Simulation summary

Task: estimate the optB88-vdW//rev-vdW-DF2 result for the reaction Ru(acac)2(CO)2* + H* → Ru(acac)(CO)2* + Hacac* on Ru(0001) (Hacac: acetylacetone (enol), acac: acetylacetonate) (remark: this method puts whole depositions too far uphill).
Answer: reaction energy (each species adsorbed separately) -0.97 eV